First-principles data

compound; symmetry; case; theory; WF [eV]
Pd13Si2(023) surface; P-1; -; DFT-r2SCAN; 5.0
NbNiB; Cmcm; (150) surface, no spin; DFT-r2SCAN; 4.5
Zr4Be2Si2C7; P-3m1; (0001) surface; DFT-r2SCAN; 5.2
B6CrY2(130) surface; Pbam; -; DFT-r2SCAN; 3.5